Relaxed structures from a DFT study of interstitial H near the interface of SiO2 on GaN(1-100)

They can include metastable forms and reference structures, such as a clean host or a free molecule. Learned potentials proposed many of the starting structures, and made any amorphous part.

A periodic cell (Ga160H9N160O140Si70, charge -1), relaxed in HSE06:
539
Lattice="12.7344 10.3688 0 -12.7344 10.3688 0 -0.7418 0.9081 25.2844" pbc="T T T"
N -1.845 4.692 0.425
N -1.846 15.07 0.425
Ga -1.828 2.721 0.604
N 4.573 4.819 0.633
N -11.271 10.027 0.607
Ga -1.827 13.09 0.609
Ga 1.421 13.084 0.627
N 4.571 15.208 0.638
Ga 1.391 18.402 0.61
Ga 1.404 2.79 0.698
N -5.024 4.603 0.71
N 1.391 4.737 0.684
Ga -1.799 7.935 0.674
Ga -4.996 8.011 0.711
Ga 7.728 8.02 0.689
Ga 1.366 8.117 0.658
N -1.905 9.886 0.675
N 10.86 9.879 0.662
N 4.583 10.024 0.699
N -5.023 14.972 0.703
N 1.392 15.081 0.677
Ga -1.803 18.293 0.666
Ga -8.187 8.043 0.814
Ga 4.519 8.066 0.759
N -8.113 10 0.84
Ga -8.142 13.237 0.812
Ga 4.588 13.246 0.817
N -5.04 9.98 0.918
N 1.377 9.959 0.886
N 7.697 9.99 0.897
Ga -5.004 13.057 0.947
Ga 7.733 13.058 0.954
Ga -0.212 0.232 1.507
Ga -0.257 5.419 1.487
Ga -0.215 10.586 1.547
Ga -3.4 15.727 1.547
Ga -0.243 15.768 1.471
N -0.22 2.18 1.586
Ga -3.397 5.359 1.553
Ga 6.162 5.431 1.646
Ga 2.966 5.483 1.595
N -3.402 7.305 1.642
N -0.215 7.342 1.618
Ga 2.924 10.627 1.623
N -0.22 12.558 1.56
Ga 2.953 15.825 1.593
N -3.4 17.677 1.627
N -0.184 17.73 1.592
Ga -6.568 5.419 1.658
N -6.579 7.363 1.696
N 2.934 7.401 1.673
N 6.143 7.376 1.665
Ga -9.748 10.641 1.698
Ga -3.39 10.575 1.74
Ga 9.342 10.577 1.725
N -3.337 12.522 1.736
N 9.411 12.519 1.74
N -9.753 12.59 1.693
N 2.989 12.592 1.671
N 2.914 17.776 1.676
Ga -6.588 10.627 1.845
Ga 6.1 10.623 1.781
N -6.622 12.566 1.841
N 6.116 12.564 1.837
Ga -0.224 2.816 3.424
N -3.388 4.768 3.428
N -0.232 4.771 3.367
N 2.968 4.8 3.439
Ga -0.213 8.016 3.432
Ga -0.22 13.179 3.4
N -3.392 15.143 3.422
N -0.234 15.149 3.357
N 2.969 15.167 3.439
Ga -0.204 18.363 3.425
N -0.207 20.33 3.383
Ga -3.361 2.816 3.529
Ga 2.964 2.85 3.508
Ga -6.58 7.991 3.531
Ga -3.387 7.967 3.477
Ga 2.941 8.041 3.482
Ga 6.144 7.998 3.505
Ga 9.344 7.965 3.463
N -3.4 9.925 3.546
N 9.35 9.922 3.526
N -9.772 9.971 3.505
N -0.259 9.969 3.461
N 2.994 9.988 3.507
Ga -3.368 13.189 3.526
Ga 2.962 13.2 3.484
N -6.587 15.17 3.49
N 6.152 15.162 3.498
Ga 2.938 18.38 3.502
N -6.593 9.942 3.62
N 6.138 9.948 3.572
Ga -6.589 13.22 3.609
Ga 6.149 13.209 3.606
Ga 1.351 5.432 4.337
Ga 1.356 10.598 4.349
Ga -1.791 15.78 4.344
Ga 1.35 15.784 4.338
N -1.772 2.171 4.42
N 1.357 2.195 4.387
Ga -4.968 5.415 4.393
Ga -1.79 5.416 4.352
Ga 4.541 5.444 4.396
N -8.2 7.378 4.43
N -4.978 7.36 4.431
N -1.788 7.36 4.407
N 1.357 7.379 4.411
N 4.538 7.384 4.424
N 7.752 7.366 4.413
Ga -11.384 10.609 4.374
Ga -1.794 10.592 4.417
Ga 4.538 10.613 4.449
Ga 7.756 10.589 4.431
Ga 10.959 10.584 4.38
N -1.779 12.554 4.415
N 1.355 12.565 4.374
Ga -4.973 15.79 4.386
Ga 4.543 15.799 4.399
N -1.782 17.732 4.388
N 1.353 17.739 4.417
Ga -8.2 10.61 4.461
Ga -4.975 10.593 4.462
N 7.775 12.549 4.451
N -8.2 12.565 4.462
N -4.967 12.554 4.454
N 4.538 12.571 4.458
Ga -1.794 2.825 6.239
Ga 1.361 2.834 6.218
N -4.974 4.78 6.238
N -1.8 4.78 6.208
N 1.362 4.789 6.195
N 4.556 4.793 6.239
Ga -1.784 8.007 6.239
Ga 1.37 8.019 6.24
Ga 7.751 8.008 6.248
N -11.369 9.967 6.218
N 1.369 9.973 6.217
N 10.949 9.957 6.225
Ga -1.795 13.197 6.235
Ga 1.361 13.193 6.206
N -4.977 15.154 6.232
N -1.801 15.155 6.203
N 1.361 15.154 6.195
N 4.557 15.162 6.243
Ga -1.783 18.371 6.229
Ga 1.368 18.379 6.248
Ga -8.193 8.011 6.267
Ga -4.98 8.006 6.262
Ga 4.544 8.018 6.257
N -8.194 9.963 6.279
N -4.984 9.959 6.288
N -1.802 9.96 6.258
N 4.553 9.967 6.276
N 7.754 9.96 6.263
Ga -8.185 13.209 6.273
Ga -4.972 13.199 6.272
Ga 4.55 13.206 6.267
Ga 7.765 13.194 6.269
Ga -0.217 5.426 7.145
Ga 2.949 5.433 7.134
Ga 9.357 10.6 7.147
N -9.787 12.561 7.15
N 2.949 12.562 7.145
Ga -6.574 15.796 7.147
Ga -3.382 15.788 7.149
Ga -0.218 15.79 7.143
Ga 2.948 15.795 7.135
N -0.215 2.187 7.159
Ga -3.38 5.417 7.154
N -6.591 7.374 7.172
N -3.375 7.368 7.165
N -0.199 7.377 7.205
N 2.952 7.384 7.2
N 6.146 7.376 7.166
Ga -9.791 10.606 7.162
Ga -6.591 10.604 7.165
Ga -3.382 10.604 7.171
Ga -0.206 10.6 7.154
Ga 2.948 10.605 7.153
Ga 6.15 10.605 7.157
N -6.577 12.563 7.168
N -3.383 12.562 7.186
N -0.217 12.558 7.155
N 6.161 12.563 7.166
N 9.355 12.557 7.185
Ga 6.162 15.792 7.15
N -3.375 17.741 7.152
N -0.203 17.743 7.203
N 2.948 17.749 7.204
Ga -0.21 20.969 7.155
Ga -0.224 2.834 8.98
N -3.382 4.782 9.001
N -0.221 4.792 8.993
N 2.953 4.794 8.971
Ga -6.594 8.013 9.006
Ga -3.366 8.014 8.989
Ga 6.141 8.014 8.999
N -9.782 9.968 8.993
N -6.594 9.964 8.989
N -3.388 9.97 9.003
N -0.205 9.964 8.994
N 2.956 9.969 8.99
N 6.147 9.965 8.983
N 9.351 9.97 8.984
Ga -9.777 13.205 8.967
Ga -6.572 13.209 8.991
Ga -3.393 13.203 9.019
Ga -0.224 13.201 8.975
Ga 2.959 13.202 8.962
Ga 6.164 13.207 8.989
Ga 9.342 13.2 9.019
N -6.566 15.162 8.992
N -3.384 15.153 8.996
N -0.222 15.16 8.991
N 2.953 15.161 8.972
N 6.169 15.161 8.995
Ga -3.367 18.383 8.98
N -0.207 20.331 8.99
Ga -0.181 8.016 9.052
Ga 2.955 8.024 9.05
Ga -0.183 18.382 9.051
Ga 2.953 18.39 9.055
N -1.801 2.199 9.941
N 1.367 2.177 9.863
Ga -4.967 5.404 9.935
Ga -1.805 5.412 9.949
Ga 4.556 5.44 9.871
Ga 1.37 5.455 9.905
N -4.972 7.357 9.864
N 7.763 7.358 9.858
Ga -11.359 10.58 9.933
Ga -8.188 10.592 9.907
Ga -5.002 10.623 9.877
Ga -1.789 10.607 9.907
Ga 1.379 10.58 9.931
Ga 4.55 10.592 9.901
Ga 7.737 10.623 9.868
Ga 10.943 10.607 9.902
N 1.368 12.546 9.859
N -8.171 12.554 9.868
N -1.802 12.569 9.938
N 4.565 12.554 9.865
Ga -4.968 15.774 9.932
Ga -1.806 15.78 9.946
Ga 1.369 15.821 9.904
Ga 4.556 15.806 9.872
N -1.785 17.735 9.947
N -8.188 7.389 9.981
N -1.781 7.367 9.953
N 4.549 7.39 9.977
N -4.997 12.58 9.952
N 7.74 12.579 9.951
N 1.4 7.399 10.079
N 1.397 17.766 10.078
Ga 1.376 2.872 11.637
Ga -4.961 8.035 11.644
Ga 7.773 8.034 11.639
Ga 1.377 13.239 11.633
N 1.362 4.835 11.717
N 4.561 4.803 11.676
N -8.204 9.958 11.728
N -5.015 9.98 11.676
N -1.786 9.954 11.724
N 4.533 9.959 11.723
N 7.722 9.979 11.668
N 10.947 9.953 11.719
Ga -8.182 13.215 11.664
Ga 4.554 13.214 11.661
N 1.362 15.203 11.716
N 4.561 15.171 11.677
Ga -1.793 2.849 11.775
N -4.946 4.776 11.799
N -1.828 4.797 11.805
Ga -8.159 8.023 11.842
Ga -1.775 8.007 11.771
Ga 4.576 8.024 11.838
N -11.351 9.932 11.758
N 1.386 9.933 11.757
Ga -5.021 13.203 11.811
Ga -1.793 13.217 11.772
Ga 7.714 13.202 11.81
N -4.947 15.146 11.796
N -1.829 15.165 11.801
Ga -1.778 18.374 11.767
Ga 1.411 8.014 12.008
Ga 1.409 18.38 12.008
N -9.785 12.595 12.518
N 2.95 12.596 12.514
N -0.164 2.148 12.613
N -6.483 7.332 12.607
N 6.251 7.333 12.604
N -3.412 7.424 12.647
Ga -3.409 10.582 12.588
Ga 9.325 10.581 12.585
N -3.397 12.516 12.636
N -0.164 12.517 12.608
N 9.338 12.515 12.637
Ga -6.588 15.745 12.647
Ga 6.146 15.744 12.649
N -3.414 17.791 12.644
Ga -0.213 5.371 12.747
Ga 2.985 5.412 12.652
Ga -6.602 10.546 12.664
Ga -0.201 10.547 12.687
Ga 6.135 10.545 12.657
Ga -9.776 10.614 12.715
Ga 2.962 10.614 12.711
N -6.644 12.509 12.722
N 6.092 12.508 12.721
Ga -0.214 15.737 12.744
Ga 2.985 15.779 12.653
Ga -0.204 20.915 12.687
Ga -3.391 5.443 12.812
Ga -3.392 15.81 12.809
N -0.24 7.326 12.909
N -0.243 17.692 12.902
N 3.104 7.371 13.1
N 3.104 17.738 13.103
H -3.367 12.787 13.619
H 9.367 12.784 13.621
Si 0.04 2.765 14.241
O -0.18 4.343 14.247
O 2.886 4.444 14.15
Si -6.358 7.965 14.25
Si 6.375 7.967 14.247
O -6.638 9.534 14.184
O 6.098 9.536 14.179
O -3.572 9.775 14.184
O 9.163 9.774 14.181
H -9.854 10.279 14.197
H 2.891 10.28 14.194
Si 0.039 13.131 14.237
Si -9.84 13.23 14.158
Si 2.894 13.228 14.155
O -0.183 14.71 14.245
O -6.748 14.776 14.176
O 2.884 14.812 14.151
O 5.985 14.773 14.176
Si -3.517 18.55 14.247
Si -3.515 8.183 14.251
O -0.227 9.619 14.263
Si -6.979 13.207 14.325
Si 5.755 13.204 14.325
O -0.232 19.984 14.26
Si -0.583 8.083 14.513
Si -0.586 18.447 14.505
O -3.27 5.064 14.596
O -3.269 15.417 14.591
O 1.509 2.301 14.779
O -8.462 12.721 14.815
O 1.508 12.667 14.773
O 4.271 12.718 14.812
O -7.518 7.076 14.939
O 5.213 7.081 14.937
Si 3.637 7.488 14.878
O -4.903 7.605 14.885
O 7.83 7.604 14.882
O -2.127 7.761 14.934
Si 3.641 17.854 14.88
O -2.129 18.126 14.931
O -1.083 12.303 15.049
O -1.084 1.943 15.057
O -6.066 12.531 15.438
O 6.663 12.529 15.442
O -9.029 8.915 15.684
O 3.695 8.916 15.685
O 2.849 6.455 15.829
O 0.163 7.406 15.765
O 2.854 16.823 15.835
O 0.162 17.759 15.75
Si -3.381 4.737 16.165
Si -3.368 15.093 16.161
O -4.841 4.154 16.496
O -4.825 14.512 16.508
Si -1.372 2.321 16.596
O -2.353 3.569 16.595
Si -1.363 12.675 16.592
O -2.338 13.928 16.593
Si -5.466 13.086 16.825
Si 7.26 13.097 16.826
O -4.495 11.864 17.157
O 8.238 11.882 17.165
O 0.025 2.742 17.27
O -3.146 5.891 17.27
Si -8.818 9.159 17.29
Si 3.902 9.156 17.293
O 0.041 13.081 17.259
O -3.121 16.254 17.256
Si 0.102 7.588 17.386
O -1.965 11.417 17.397
O 10.767 11.427 17.399
Si 0.107 17.96 17.369
Si 2.789 6.412 17.459
Si 2.792 16.784 17.464
O 0.408 9.157 17.619
O 0.427 19.53 17.574
O -9.915 10.296 17.65
O 2.799 10.283 17.659
O 1.251 6.58 17.923
O 1.251 16.954 17.92
O -9.098 7.705 17.958
O 3.634 7.698 17.957
O -7.43 9.612 18.015
O 5.29 9.619 18.009
O 3.423 5.087 18.123
O -6.442 13.35 18.066
O 6.288 13.367 18.068
O 3.427 15.466 18.139
O -1.247 7.275 18.189
Si -3.369 11.47 18.201
Si 9.364 11.478 18.204
O -1.244 17.669 18.178
Si -11.273 9.991 18.479
Si 1.455 9.984 18.513
Si -2.617 6.552 18.641
Si -2.61 16.932 18.624
Si 0.442 2.509 18.81
O -3.688 10.052 18.819
O 9.041 10.057 18.813
Si 0.444 12.877 18.808
O -11.912 11.336 19.046
O 1.665 3.455 19.107
O 0.83 11.342 19.073
O 1.655 13.845 19.098
O -3.783 17.916 19.127
O -3.771 7.545 19.165
Si 3.112 4.045 19.332
O -3.306 12.636 19.32
O 9.438 12.633 19.333
Si 3.109 14.41 19.335
O -8.564 13.212 19.413
O 4.157 13.197 19.395
Si -6.982 12.95 19.524
Si 5.741 12.95 19.52
Si -7.083 9.861 19.608
Si 5.641 9.866 19.601
O 1.869 9.017 19.71
O -0.774 13.321 19.747
O 1.863 19.389 19.678
O -0.759 2.937 19.777
Si 8.568 8.928 19.845
O -6.682 11.406 19.823
O 6.06 11.408 19.809
O -2.303 5.612 19.945
Si -4.147 8.936 19.871
O -2.293 16.01 19.939
O 6.955 9.008 20.048
O -5.765 9.016 20.07
Si -2.12 2.406 20.44
Si -2.128 12.79 20.424
O -8.402 9.585 20.528
O 4.333 9.6 20.53
O -6.31 13.793 20.737
O 6.396 13.796 20.74
O 3.106 4.738 20.777
Si -9.796 8.796 20.842
O 3.127 15.084 20.791
Si 2.942 8.817 20.883
O 3.344 17.628 20.919
O 3.362 7.282 20.972
O -1.841 11.319 20.973
O 10.896 11.291 20.971
O -4.564 5.325 21.172
O 5.485 5.807 21.223
O -3.264 9.132 21.229
O 9.441 9.111 21.213
O -4.561 15.719 21.155
O 5.487 16.194 21.223
Si -2.963 5.089 21.34
Si -2.961 15.479 21.327
O -2.623 3.51 21.494
Si 3.89 5.901 21.536
O -2.626 13.9 21.474
Si -6.027 15.161 21.546
Si 3.892 16.273 21.53
Si 6.694 15.159 21.552
O -0.614 9.075 21.815
Si -1.977 9.952 21.822
O -0.656 19.369 21.769
Si -2.004 20.287 21.801
H 1.526 12.965 21.864
O -10.658 9.167 22.143
O 2.103 9.209 22.183
O -2.384 5.77 22.721
O -2.383 16.149 22.715
Si 0.633 9.433 22.849
Si 0.597 19.671 22.791
O 3.499 5.753 23.108
O -12.402 10.887 23.113
O 0.425 11.033 23.059
O 3.489 16.17 23.103
Si 1.424 12.296 23.166
O -6.01 15.042 23.166
O 6.688 15.042 23.171
O 10.562 10.414 23.321
O -2.163 10.459 23.336
O 2.845 11.505 23.44
O -4.508 11.033 23.846
O 8.256 11.025 23.833
O 5.506 11.121 23.849
O -7.299 11.061 23.903
O -10.097 11.252 23.862
O -4.467 6.584 23.953
O -4.462 16.97 23.957
Si -2.861 6.463 24.12
O -7.104 6.808 24.142
O 5.63 6.797 24.131
Si -2.857 16.832 24.118
O 0.55 8.553 24.185
O 0.978 13.408 24.234
O 0.559 18.812 24.15
Si -5.839 5.84 24.265
Si -2.976 11.404 24.321
Si 9.78 11.392 24.302
Si -11.629 11.656 24.274
Si -5.829 16.213 24.259
O -2.596 2.581 24.381
O 0.802 2.848 24.381
Si 4.039 6.593 24.369
O -2.316 7.924 24.388
Si 4.087 11.739 24.397
O -2.664 12.974 24.38
Si 4.039 16.984 24.377
O -2.295 18.29 24.383
O -9.251 8.096 24.526
O 3.472 8.065 24.499
H -5.7 8.721 24.481
H 7.042 8.722 24.461
Si 6.914 11.554 24.542
Si -8.695 11.658 24.517
Si -5.863 11.526 24.559
O -8.653 13.25 24.559
O 4.206 13.324 24.562
O -5.787 13.099 24.67
O 7.074 13.12 24.669
H 0.676 5.988 25.006
H 0.685 16.323 24.996
